## calcium manganese ruthenium arsenide (CaMnRuAs₂) (space group I-4m2)
r2SCAN results
states at the Fermi level per eV per atom of its element (Ca 3d): 0.25
states at the Fermi level per eV per atom of its element (Mn 3d): 0.38
states at the Fermi level per eV per atom of its element (Ru 4d): 0.88
states at the Fermi level per eV per atom of its element (As 4s): 0.043
states at the Fermi level per eV per atom of its element (As 4p): 0.30

## Mn5Al (space group C2/m)
r2SCAN results
states at the Fermi level per eV per atom of its element (Mn 3d): 0.46
states at the Fermi level per eV per atom of its element (Al 3p): 0.20

## tantalum manganese germanide (Ta₄MnGe) (space group P4/mcc)
r2SCAN results
states at the Fermi level per eV per atom of its element (Ta 5d): 0.68
states at the Fermi level per eV per atom of its element (Mn 3d): 0.65
states at the Fermi level per eV per atom of its element (Ge 4s): 0.013
states at the Fermi level per eV per atom of its element (Ge 4p): 0.11

## ordered BaPd₂Sb₀.₅As₁.₅ (space group P-4m2)
r2SCAN results
states at the Fermi level per eV per atom of its element (Ba 5d): 0.42
states at the Fermi level per eV per atom of its element (Pd 4d): 0.41
states at the Fermi level per eV per atom of its element (Sb 5s): 0.061
states at the Fermi level per eV per atom of its element (Sb 5p): 0.43
states at the Fermi level per eV per atom of its element (As 4s): 0.041
states at the Fermi level per eV per atom of its element (As 4p): 0.65

## barium nickel iron oxide (Ba₄NiFe₃O₁₂) (space group R-3m)
r2SCAN+U results
states at the Fermi level per eV per atom of its element (Ba 5d): 0.013
states at the Fermi level per eV per atom of its element (Ni 3d): 0.019
states at the Fermi level per eV per atom of its element (Fe 3d): 0.20
states at the Fermi level per eV per atom of its element (O 2p): 0.16

## ordered Hf₀.₇₅Zr₀.₂₅Zn₂ (space group P3m1)
r2SCAN results
states at the Fermi level per eV per atom of its element (Hf 5d): 0.83
states at the Fermi level per eV per atom of its element (Zr 4d): 0.82
states at the Fermi level per eV per atom of its element (Zn 3d): 0.014

## cobalt palladium antimonide (CoPdSb₆) (space group C2/m)
r2SCAN+rVV10 results
states at the Fermi level per eV per atom of its element (Co 3d): 0.86
states at the Fermi level per eV per atom of its element (Pd 4d): 0.35
states at the Fermi level per eV per atom of its element (Sb 5s): 0.080
states at the Fermi level per eV per atom of its element (Sb 5p): 0.24

## intermetallic La₁₂Co₅In (space group Immm)
r2SCAN results
states at the Fermi level per eV per atom of its element (La 5d): 0.58
states at the Fermi level per eV per atom of its element (La 4f): 0.062
states at the Fermi level per eV per atom of its element (Co 3d): 0.37
states at the Fermi level per eV per atom of its element (In 5s): 0.033
states at the Fermi level per eV per atom of its element (In 5p): 0.38

## lanthanum scandium ruthenium oxide (LaScRuO₆) (space group P312)
r2SCAN results
states at the Fermi level per eV per atom of its element (La 5d): 0.061
states at the Fermi level per eV per atom of its element (La 4f): 0.046
states at the Fermi level per eV per atom of its element (Sc 3d): 0.052
states at the Fermi level per eV per atom of its element (Ru 4d): 1.40
states at the Fermi level per eV per atom of its element (O 2p): 0.36

## tantalum phosphide (space group P-6m2)
r2SCAN results
states at the Fermi level per eV per atom of its element (Ta 5d): 0.26
states at the Fermi level per eV per atom of its element (P 3p): 0.014

## CoO₂F₄ (space group P-1)
r2SCAN+U+rVV10 results
states at the Fermi level per eV per atom of its element (Co 3d): 0.21
states at the Fermi level per eV per atom of its element (O 2p): 0.31
states at the Fermi level per eV per atom of its element (F 2p): 0.13

## intermetallic HfCoGa₂ (space group I4mm)
r2SCAN results
states at the Fermi level per eV per atom of its element (Hf 5d): 0.44
states at the Fermi level per eV per atom of its element (Co 3d): 0.74
states at the Fermi level per eV per atom of its element (Ga 4s): 0.012
states at the Fermi level per eV per atom of its element (Ga 4p): 0.18

## intermetallic CaAuBi (space group R3m)
r2SCAN+rVV10 results
states at the Fermi level per eV per atom of its element (Ca 3d): 0.18
states at the Fermi level per eV per atom of its element (Au 5d): 0.041
states at the Fermi level per eV per atom of its element (Bi 6s): 0.006
states at the Fermi level per eV per atom of its element (Bi 6p): 0.24

## AuCu₂AsSe₄ (space group I-42m)
r2SCAN results
states at the Fermi level per eV per atom of its element (Cu 3d): 0.13
states at the Fermi level per eV per atom of its element (Au 5d): 0.094
states at the Fermi level per eV per atom of its element (As 4s): 0.059
states at the Fermi level per eV per atom of its element (As 4p): 0.018
states at the Fermi level per eV per atom of its element (Se 4p): 0.17

## Sr2CuAu3Sb4 (space group P-4m2)
r2SCAN+rVV10 results
states at the Fermi level per eV per atom of its element (Sr 4d): 0.18
states at the Fermi level per eV per atom of its element (Cu 3d): 0.12
states at the Fermi level per eV per atom of its element (Au 5d): 0.11
states at the Fermi level per eV per atom of its element (Sb 5s): 0.039
states at the Fermi level per eV per atom of its element (Sb 5p): 0.41

## barium gold gallium silicide (Ba₂Au₄GaSi₃) (space group P-4m2)
r2SCAN results
states at the Fermi level per eV per atom of its element (Ba 5d): 0.49
states at the Fermi level per eV per atom of its element (Au 5d): 0.13
states at the Fermi level per eV per atom of its element (Ga 4s): 0.11
states at the Fermi level per eV per atom of its element (Ga 4p): 0.49
states at the Fermi level per eV per atom of its element (Si 3p): 0.53

## Zr5Al (space group P-62m)
r2SCAN results
states at the Fermi level per eV per atom of its element (Zr 4d): 0.74
states at the Fermi level per eV per atom of its element (Al 3p): 0.20

## intermetallic CaHfBi₂ (space group R-3m)
r2SCAN+rVV10 results
states at the Fermi level per eV per atom of its element (Ca 3d): 0.12
states at the Fermi level per eV per atom of its element (Hf 5d): 0.37
states at the Fermi level per eV per atom of its element (Bi 6s): 0.002
states at the Fermi level per eV per atom of its element (Bi 6p): 0.12

## calcium gallium bismuth arsenide (Ca₂GaBiAs) (space group P2₁/m)
r2SCAN+rVV10 results
states at the Fermi level per eV per atom of its element (Ca 3d): 0.28
states at the Fermi level per eV per atom of its element (Ga 4s): 0.11
states at the Fermi level per eV per atom of its element (Ga 4p): 0.50
states at the Fermi level per eV per atom of its element (Bi 6s): 0.029
states at the Fermi level per eV per atom of its element (Bi 6p): 0.45
states at the Fermi level per eV per atom of its element (As 4s): 0.006

## Nb₃SiB (space group Cmcm)
r2SCAN results
states at the Fermi level per eV per atom of its element (Nb 4d): 0.43
states at the Fermi level per eV per atom of its element (Si 3p): 0.053
states at the Fermi level per eV per atom of its element (B 2p): 0.12

## RbAg5F8 (space group C2/m)
r2SCAN results
states at the Fermi level per eV per atom of its element (Ag 4d): 0.66
states at the Fermi level per eV per atom of its element (F 2p): 0.22

## intermetallic ScAg₃ (space group Pmmn)
r2SCAN results
states at the Fermi level per eV per atom of its element (Sc 3d): 0.97
states at the Fermi level per eV per atom of its element (Ag 4d): 0.041

## intermetallic Y₆Co₂Al (space group Immm)
r2SCAN results
states at the Fermi level per eV per atom of its element (Y 4d): 0.61
states at the Fermi level per eV per atom of its element (Co 3d): 0.67
states at the Fermi level per eV per atom of its element (Al 3p): 0.28

## Cu2RhSe4 (space group P2/m)
r2SCAN results
states at the Fermi level per eV per atom of its element (Cu 3d): 0.41
states at the Fermi level per eV per atom of its element (Rh 4d): 0.37
states at the Fermi level per eV per atom of its element (Se 4p): 0.50

## intermetallic Ba₆Mg₅Zn (space group Cmmm)
r2SCAN results
states at the Fermi level per eV per atom of its element (Ba 5d): 1.06
states at the Fermi level per eV per atom of its element (Zn 3d): 0.004

## intermetallic Mg₂Pd₃Sn₂ (space group R3m)
r2SCAN results
states at the Fermi level per eV per atom of its element (Pd 4d): 0.25
states at the Fermi level per eV per atom of its element (Sn 5s): 0.083
states at the Fermi level per eV per atom of its element (Sn 5p): 0.62

## intermetallic NbGa₂Al (space group I-4m2)
r2SCAN results
states at the Fermi level per eV per atom of its element (Nb 4d): 0.39
states at the Fermi level per eV per atom of its element (Ga 4s): 0.001
states at the Fermi level per eV per atom of its element (Ga 4p): 0.023
states at the Fermi level per eV per atom of its element (Al 3p): 0.022

## intermetallic Y₆Ni₂Bi (space group Immm)
r2SCAN results
states at the Fermi level per eV per atom of its element (Y 4d): 0.90
states at the Fermi level per eV per atom of its element (Ni 3d): 0.37
states at the Fermi level per eV per atom of its element (Bi 6s): 0.045
states at the Fermi level per eV per atom of its element (Bi 6p): 0.21

## barium silver fluoride (BaAg₂F₅) (space group C2/m)
r2SCAN+rVV10 results
states at the Fermi level per eV per atom of its element (Ag 4d): 0.52
states at the Fermi level per eV per atom of its element (Ba 5d): 0.007
states at the Fermi level per eV per atom of its element (F 2p): 0.11

## Tl2MnI2Br4 (space group C2/m)
r2SCAN+U+rVV10 results
states at the Fermi level per eV per atom of its element (Tl 6s): 0.001
states at the Fermi level per eV per atom of its element (Tl 6p): 0.001
states at the Fermi level per eV per atom of its element (Mn 3d): 0.004
states at the Fermi level per eV per atom of its element (I 5p): 0.080
states at the Fermi level per eV per atom of its element (Br 4p): 0.014

## intermetallic Ca₂MnIr₂ (space group Immm)
r2SCAN results
states at the Fermi level per eV per atom of its element (Ca 3d): 0.20
states at the Fermi level per eV per atom of its element (Mn 3d): 0.25
states at the Fermi level per eV per atom of its element (Ir 5d): 0.51

## cesium silver oxide (Cs₆Ag₂O) (space group P6₃mc)
r2SCAN results
states at the Fermi level per eV per atom of its element (Ag 4d): 0.002
states at the Fermi level per eV per atom of its element (O 2p): 0.074